[SOGGA] Nb₂Hf₂C₃ (No. 12) (remark: doubtful: it includes the strain energy of another functional's geometry): formation energy from the elements = -0.8 eV per atom
[HSE06+D3(BJ)] AsS (No. 186) (remark: doubtful: it includes the strain energy of another functional's geometry): formation energy from the elements = 0.5 eV per atom [observed: AsS (realgar (β)): formation enthalpy = -0.16 eV/atom (298 K)]
[RPA@PBEsol] Ni₇Nb (No. 225) (remark: doubtful: it includes the strain energy of another functional's geometry): formation energy from the elements = -0.1 eV per atom
[SevenNet-l3i5 (machine-learned potential)] RuNiCu5Al (Pmm2): formation energy from the elements = 0.0 eV per atom
[PET-OMat-S (machine-learned potential)] Y2Sn3 (Cmcm): formation energy from the elements = -0.5 eV per atom
[PET-OMat-S (machine-learned potential)] MnZn₄Se₄Te (No. 82): formation energy from the elements = -0.6 eV per atom
[PET-OMat-S (machine-learned potential)] Sn₃Cu₃Au₄Ni₂ (No. 156): formation energy from the elements = 0.0 eV per atom
[AM05] K4Au4SnGe (C2) (remark: doubtful: it includes the strain energy of another functional's geometry): formation energy from the elements = -0.2 eV per atom